Simulation summary

We ran DFT-r2SCAN on Nb5WMn4 [P4/mmm] and found that its electronic density of states near the Fermi level (within about 0.2 eV) is 0.518 states/eV per atom.

We ran WC on Mg2Pt2ZnIn [P-4m2] and found that its electronic density of states near the Fermi level (within about 0.2 eV) is 0.411 states/eV per atom.

When SrNi2P2 [I4/mmm] (+2.4% biaxial strain in the (110) plane, other dimensions held) is calculated with DFT-PBEsol, the electronic density of states near the Fermi level (within about 0.2 eV) is 0.620 states/eV per atom, the E_strained − E_unstrained is 8.099 meV atom⁻¹ and the average in-plane normal stress (+ tensile, − compressive) is 3.371 GPa.

We ran DFT-PBEsol on Ta3WB3 [R3m] and found that its electronic density of states near the Fermi level (within about 0.2 eV) is 0.434 states/eV per atom.